Simulation summary

Crystal  Symmetry  Functional  Result
RaPb(BO3)2  R-3, no. 148  r2SCAN  E(VB) − E(VB−1) 0.08 eV
intermetallic CaZr2Ir2  I4/mmm, no. 139  r2SCAN  modulus of rigidity 33.5 GPa; elastic modulus 92.3 GPa; transverse contraction ratio 0.38; crystal density 8.99 g cm⁻³; B 125 GPa; universal anisotropy index A^U 0.45
La6AsP2Te3  C2/m, no. 12  r2SCAN+rVV10  L* (CIELAB colour) 58; CIELAB red-green coordinate a* -7; CIELAB b* -3; CIELAB chroma C* 8
K2TeF7  C2/c, no. 15  r2SCAN  average K Bader charge 0.92 e; average Te Bader charge 3.20 e; average F Bader charge -0.72 e
intermetallic NiRhZnSn  F-43m, no. 216  r2SCAN  density of states at the Fermi level 0.60 per eV per atom
Ta6W5Mn  Immm  r2SCAN  density of states at the Fermi energy including spin-orbit interaction 0.66 per eV per atom; E_coh (SOC) 7.26 eV atom⁻¹
intermetallic Ba2Pd4InGa3  P-4m2, no. 115  r2SCAN  zz component of the Ba electric-field-gradient tensor in its principal axis system 0.38 ×10²¹ V/m²; EFG asymmetry parameter η at the Ba site 0.83; magnitude of the Ba quadrupole coupling constant 2.17 MHz; highest Ba NQR frequency 1.20 MHz; zz component of the In electric-field-gradient tensor in its principal axis system -1.99 ×10²¹ V/m²; EFG asymmetry parameter η at the In site 0.00
LaCu2Zn  P63/mmc  r2SCAN  average Bader volume of La 24.4 Å³; average Bader volume of Cu 17.5 Å³; average Bader volume of Zn 17.8 Å³